Simulation summary

Calculations on YCu2Si2 [I4/mmm] with RPBE (remark: not checked against measurements) yield a ħ²ω_p² (Drude, E ∥ a) of 23.3 eV² and a c-axis Drude plasma energy squared of 23.4 eV². Calculations on aqueous acid attack by H3O⁺ on cluster-modeled SiO2 (Si(OH)3-OSiF3) with hydrolytic Si-O bond rupture (extra explicit waters: 3, etchant: 1 M, mechanism: associative) with PBE0-D3(BJ)/SMD//B3LYP-D4 (remark: this method missed its lab check; probably too high, as the hydronium must stay beside the bond) yield a ΔG of the reactant complex vs. separated reactants (25 °C) of 24.0 kJ mol⁻¹, a Gibbs free energy of the first transition state (Si-O bond formation) relative to the separated reactants at 25 °C of 65.2 kJ mol⁻¹, a ΔG(INT) vs. separated reactants (adduct, 25 °C) of 63.8 kJ mol⁻¹, a Gibbs energy of the Si–O cleavage/H-transfer transition state TS2 at 25 °C relative to the reactants at infinite separation of 81.7 kJ mol⁻¹ and a G_rel of the product complex (25 °C, reference: infinitely separated reactants) of 43.5 kJ mol⁻¹. With RPBE//rev-vdW-DF2, we obtain for adsorbed SiF on W(110) (remark: the same calculation in rev-vdW-DF2 missed its lab check) a formation energy relative to HF(g), SiH4(g) and H2(g) of -2.41 eV. Calculations on SiMe3(NMe2) adsorbed on bare InP(110) (coverage 0.68 per nm², intact) with r²SCAN+rVV10 yield a d_min(N_ads-In_surf) of 2.39 Å, a largest adsorption-induced change in Si-N bond length of 0.082 Å, a largest adsorption-induced change in C-N bond length of 0.032 Å and a largest adsorption-induced change in Si-C bond length of -0.013 Å. With ωB97M-V/SMD//B3LYP-D4 with no outer waters, we obtain for [Ti(C2H4NO2)2(OH)2](aq) (distorted octahedral, singlet, ligand bound by 2 amine N and 2 carboxyl O; ligand, in any protonation state: glycinate) an intrinsic atomic orbital partial charge on titanium of 1.46 e, a mean intrinsic atomic orbital charge per glycinate ligand of -0.39 e, an average IAO charge per hydroxide ligand of -0.34 e and an IAO partial charge of the most positively charged hydrogen atom of 0.415 e. With r²SCAN, we obtain for vanadium (V, which isn't a vacancy) on Co's site in fluorite-type CoSi2 [Fm-3m] (remark: not checked against measurements) a lowest principal elastic dipole moment (positive sign: defect expands the lattice) of -0.4 eV, a middle principal value of the elastic dipole tensor P_ij (positive = expands the crystal) of 13.7 eV and a largest principal value of the elastic dipole tensor (positive for lattice expansion) of 13.7 eV. Calculations on the loss of one H atom from adsorbed CH3NCH2CH2N to the Al/Ni-terminated NiAl(110) surface, leaving CH2NCH2CH2N* and H* with rev-vdW-DF2 yield a breaking C-H bond distance at the TS of 1.79 Å, a transition-state imaginary-mode wavenumber with immobile slab atoms, sign dropped of 546 1/cm, a net Bader charge on the adsorbate in the activated complex of -1.76 e and a ΔE_ZPE‡ for the forward reaction of -0.17 eV. Calculations on an N atom (in C16H41HfN4; bonded to H, 2 C and Hf; donating an H bond to O) of reacted Hf(NEt2)4 (turned into C16H41HfN4 (with H from the slab, on O)) on α-cristobalite SiO2(101) with 4.9 single silanols per nm² (coverage 0.61 per nm²) with PBEsol ΔSCF on r²SCAN+rVV10 geometries (remark: its lab check passed, but had no case like this; other products may be lower) yield a N 1s binding energy (referenced to the vacuum level of the adsorbate-free surface, calibrated to one measured line) of 404.79 eV.